Compound & Space group & Case & Functional & Remark & Result \\
\hline
monoclinic AgCu$_5$I$_6$ & #6 & - & GFN1-xTB (tight binding) & - & hole mass (harmonic mean over directions) 0.831 m_e \\
orthorhombic Ca$_2$OF$_2$ & #65 & at 3 GPa & PBE+D3 & doubtful & hole mass (harmonic mean over directions) 2.614 m_e \\
cubic Ba$_2$BiNbO$_6$ & #225 & - & LDA & - & hole mass (harmonic mean over directions) 0.343 m_e \\
orthorhombic ZnSiN2 & Pna21 & at 15 GPa & PBEsol & doubtful & hole mass (harmonic mean over directions) 1.110 m_e \\
YScBN3 & Imm2 & - & AM05 & - & hole mass (harmonic mean over directions) 1.183 m_e \\
rhombohedral Cs$_4$BaBr$_6$ & #167 & +2.4% uniaxial strain along [11-20] & PBE & doubtful & hole mass (harmonic mean over directions) 2.201 m_e \\
tetragonal ordered Sn$_{0.0625}$Ge$_{0.0625}$Si$_{0.875}$ & #111 & - & optB86b-vdW & - & hole mass (harmonic mean over directions) 0.223 m_e \\
Sr2ZrTiO6 & P4/mbm & - & PW91 & doubtful & hole mass (harmonic mean over directions) 1.732 m_e \\
MgCdZnO3 & Cm & at 4 GPa & PBEsol & doubtful & hole mass (harmonic mean over directions) 0.542 m_e \\
tetragonal Sr$_3$HfTi$_2$O$_9$ & #123 & at 5 GPa & vdW-DF & doubtful & hole mass (harmonic mean over directions) 1.280 m_e \\
tetragonal MgTaNbO$_6$ & #113 & +1.5% biaxial strain in the (100) plane & PBEsol & - & hole mass (harmonic mean over directions) 2.038 m_e; energy relative to the unstrained cell 4.445 meV/atom; mean in-plane stress, positive in tension 4.151 GPa \\
MgZnO2 & Cm & +3% uniaxial strain along [010] & PBE & - & hole mass (harmonic mean over directions) 1.019 m_e; energy relative to the unstrained cell 3.765 meV/atom; uniaxial stress, positive in tension 3.285 GPa \\
Ge8SSe4Te3 & Pm & +3% uniaxial strain along [010] & rev-vdW-DF2 & - & hole mass (harmonic mean over directions) 0.356 m_e; energy relative to the unstrained cell 3.131 meV/atom; uniaxial stress, positive in tension 1.419 GPa \\
monoclinic ordered Cd$_{0.25}$Zn$_{0.75}$Se$_{0.5}$Te$_{0.5}$ & #6 & - & LDA & doubtful & hole mass (harmonic mean over directions) 0.469 m_e \\
monoclinic silica (SiO$_2$) & #15 & -1.5% uniaxial strain along [100] & r²SCAN & doubtful & hole mass (harmonic mean over directions) 3.082 m_e \\
monoclinic GaAl$_4$BN$_6$ & #8 & at 9 GPa & PBE+D3 & - & hole mass (harmonic mean over directions) 0.835 m_e \\